Within r2SCAN on r2SCAN+rVV10 geometries, a Cl atom (bonded to 3 Ru of the surface; one of 3 alike) of reacted PCl3 (split into P (on Ru) and 3 × Cl (on Ru)) on clean Ru(0001) (θ = 0.99 nm⁻²) (remark: other products may be lower) is found to have a Bader charge of Cl (ground state) of -0.47 e, a Bader charge of Cl (with the core hole, counting its charge) of -0.02 e and an adsorbate's gain of Bader electrons with the core hole (which overstates the charge transfer) of 0.62.